Crystal & Space group & Method & Calculated E$_g$ [eV] \\
\hline
LaTeBr & Pnma & GGA-PBE & 0.74 \\